{"formula": "orthorhombic SrPb2BaO4", "sg": "#65", "xc": "MACE-MPA-0 (machine-learned potential)", "remark": "doubtful: the cell and its end members may not have kept one structure", "ΔE_mix vs. Cmmm Ba3SrO4 and Cmmm Pb3SrO4 [meV per atom]": -21.72}